DFT results

[DFT (PBEsol)] LuZr3Al8 (P3m1): bulk modulus B = 111 GPa
[PET-OMat-S (machine-learned potential)] RuZn2Zr2 (I4/mmm): bulk modulus B = 111 GPa
[HSE06+D3(BJ)] S4TaW (P-6m2): bulk modulus B = 76 GPa
[DFT (PBEsol)] In5AlP6 (R3): bulk modulus B = 70 GPa
[DFT (PBEsol)] BiLaPd (F-43m): bulk modulus B = 81 GPa
[HSE06 hybrid DFT] BaSrZnGe (Amm2): bulk modulus B = 26 GPa
[DFT-LDA] SnPbSi (P-3m1): bulk modulus B = 44 GPa
[DFT (PBEsol)] AlHKSb (R3m): bulk modulus B = 28 GPa
[rVV10] ordered BiSI0.75Cl0.25 (Cm): bulk modulus B = 24 GPa
[Stillinger-Weber (force field)] Cd2S2TeZn (Imm2): bulk modulus B = 65 GPa
[DFT (PBEsol)] GaAl2BN4 (I-42m): bulk modulus B = 231 GPa
[DFT (PBEsol)] Bi2CuO6Ru (R3) (remark: not the ground state): bulk modulus B = 72 GPa
[PET-OMAD-S (machine-learned potential)] GaNaSe2 (R-3m): bulk modulus B = 46 GPa
[DFT (PBEsol)] BeHg2MgTe4 (P-4m2): bulk modulus B = 44 GPa
[DFT (PBEsol)] Zr8CuRuRh2 (I4/mmm): bulk modulus B = 141 GPa
[r2SCAN meta-GGA] Cd2MgZn3Te6 (P1): bulk modulus B = 44 GPa